marcasite-type OsP2 (Pnnm) was studied in DFT (PBE), where its θ_D^el equals 547.2 K.
GaAl4P5 (Imm2) was studied in MACE-MPA-0 (machine-learned potential), where its θ_D^el equals 489.6 K.
AsIn3NP (Imm2) was studied in PET-MAD-S 1.6 (machine-learned potential), where its θ_D^el equals 286.4 K.
Within DFT-LDA, BiF4Rb (R-3m) is found to have a θ_D^el of 260.4 K.